Computed values

- Si:As (Fd-3m, [As] = 3.9×10²⁰ cm⁻³, 0.781% of Si sites), periodic array of neutral dopants, at the undoped r2SCAN lattice, no spin-orbit coupling: LAK on r2SCAN geometries (remark: not checked against measurements) penetration of the Fermi level into the conduction band of the impurity-free host with as many electrons in a uniform positive background 0.158 eV
- H-covered In<sub>0.5</sub>Ga<sub>0.5</sub>P(001)-2×2, reaction CH3(g) + H* → CH4(g) (abstraction by a radical) at a surface P atom, one H on each dimer, 1.28 nm² cell: r2SCAN+rVV10 (remark: one random arrangement of the alloy) ZPE(adsorbed state before reaction) − ZPE(separated reactants) 0.04 eV, difference in zero-point energy between the separated products and the separated reactants (products minus reactants) 0.17 eV